Crystal & Symmetry & Case & Functional & Remark & Mean outward shift of the defect site's first shell of neighbours [Å] & Largest shift of a host atom [Å] \\
\hline
SnCd2GeAs4 & I-4, tetragonal & V_Cd (q = 0) center (site 2 of 2), calculated in a cell of 32 atoms & r²SCAN & - & -0.262 & 0.290 \\
CuIr2Sc3 & P4/mmm, tetragonal & V_Sc (q = 0) center (8-fold site), calculated in a cell of 24 atoms & r²SCAN & - & -0.023 & 0.093 \\
Sc2MgGeO6 & R3, rhombohedral & Mg_Sc (q = 0) center (site 1 of 2), calculated in a cell of 40 atoms & r²SCAN & - & 0.001 & 0.038 \\
ZnCu5O8 & F-43m, cubic & V_Cu (q = 0) center (4-fold site), calculated in a cell of 28 atoms & r²SCAN & - & 0.102 & 0.102 \\
Al10CuMo & P-1, triclinic & Mo_Al (q = 0) center (next to 9 Al and 3 Mo), calculated in a cell of 36 atoms & r²SCAN & - & -0.007 & 0.102 \\
Ru2LaBaGe2 & P4mm, tetragonal & Ru_Ge (q = 0) center (site 1 of 2), calculated in a cell of 24 atoms & r²SCAN & - & -0.007 & 0.187 \\
InPd2Sr & P63/mmc, hexagonal & V_Sr (q = 0) center, calculated in a cell of 32 atoms & r²SCAN & - & -0.030 & 0.201 \\
Cd5Zn3Se6Te2 & R3m & neutral Cd-on-Te antisite (next to 4 Cd), 48-atom cell & HSE06 & - & -0.018 & 0.710 \\
InRh2Mg & P4/mmm, tetragonal & V_Mg (q = 0) center, calculated in a cell of 32 atoms & r²SCAN & - & -0.018 & 0.041 \\
ordered PbSe0.25Te0.75 & Pm, monoclinic & V_Pb (q = 0) center (site 1 of 4), calculated in a cell of 32 atoms & r²SCAN & doubtful: the cells may differ in a second way, such as a distortion that only some of them made, so their differences needn't come from the stated change & 0.048 & 0.488 \\
Al2PtRh & Cmmm, orthorhombic & Al_Pt (q = 0) center, calculated in a cell of 32 atoms & r²SCAN & - & 0.005 & 0.102 \\
Ga2CdSiO6 & P-3m1, trigonal & Cd_Ga (q = 0) center, calculated in a cell of 40 atoms & r²SCAN & - & 0.226 & 0.429 \\
Nb2Ir9Rh & P4/mmm & neutral Ir vacancy (site 4 of 4), 48-atom cell & r²SCAN & - & -0.026 & 0.100 \\
Al6PdGe2 & P31m, trigonal & V_Ge (q = 0) center, calculated in a cell of 27 atoms & PBEsol & - & -0.209 & 0.327 \\
Ag2Pd3Y3 & P63/mcm, hexagonal & V_Ag (q = 0) center, calculated in a cell of 32 atoms & r²SCAN & - & 0.067 & 0.115 \\
In2PBi & I-42d, tetragonal & V_Bi (q = 0) center, calculated in a cell of 32 atoms & r²SCAN & - & -0.321 & 0.345 \\
TaCl4 & C2/m, monoclinic & V_Cl (q = 0) center (site 2 of 3), calculated in a cell of 40 atoms & r2SCAN+D3(BJ) & - & 0.231 & 0.431 \\
GaMn2InO6 & R3, rhombohedral & Ga_Mn (q = 0) center (site 1 of 2), calculated in a cell of 40 atoms & r²SCAN & - & 0.056 & 0.086 \\
InAl3P3As & R3m & neutral In vacancy, 32-atom cell & r²SCAN & - & -0.143 & 0.242 \\
Ge5S2Se2Te & R3m & neutral S vacancy (site 1 of 2), 40-atom cell & HSE06 & - & -0.054 & 0.284 \\
Ga3Co3Ge & R-3m, rhombohedral & Co_Ge (q = 0) center, calculated in a cell of 28 atoms & r²SCAN & - & 0.039 & 0.094 \\
ordered Ta0.25Nb0.75P & Cm, monoclinic & V_Nb (q = 0) center (site 1 of 3), calculated in a cell of 24 atoms & r²SCAN & - & -0.013 & 0.070 \\
NiMo9Si6 & C2, monoclinic & V_Si (q = 0) center (next to 8 Mo and 2 Si), calculated in a cell of 32 atoms & r²SCAN & - & -0.035 & 0.095 \\
ZrMnY2S6 & R3, rhombohedral & V_S (q = 0) center (site 2 of 2), calculated in a cell of 30 atoms & r²SCAN & - & 0.119 & 0.229 \\
AlCr3Zn2Se8 & R-3m, rhombohedral & Zn_Cr (q = 0) center, calculated in a cell of 28 atoms & r²SCAN & - & 0.050 & 0.062 \\
Ga2In3Sc3N8 & C2/m, monoclinic & V_In (q = 0) center (site 1 of 2), calculated in a cell of 48 atoms & r²SCAN & - & 0.085 & 0.610 \\
Cd2Mg2S3Te & Cmmm, orthorhombic & V_Te (q = 0) center, calculated in a cell of 32 atoms & r²SCAN & - & -0.424 & 0.680 \\
Rb2SiH5F & I4mm, tetragonal & V_H (q = 0) center (site 1 of 2), calculated in a cell of 36 atoms & r²SCAN & - & 0.009 & 0.038 \\
Ru3Ge7 & Im-3m, cubic & V_Ge (q = 0) center (7-fold site), calculated in a cell of 40 atoms & r²SCAN & - & 0.020 & 0.322 \\
CdCs3Cl5 & I4/mcm, tetragonal & V_Cs (q = 0) center (10-fold site), calculated in a cell of 36 atoms & r²SCAN & - & 0.254 & 0.423 \\
ScY4Se7 & Cm, monoclinic & Sc_Y (q = 0) center (site 3 of 4), calculated in a cell of 36 atoms & r²SCAN & - & -0.044 & 0.128 \\
ScZrPd6 & P4/mmm & neutral Zr-on-Pd antisite (next to 8 Pd and 4 Sc), 32-atom cell & r²SCAN & - & 0.045 & 0.190 \\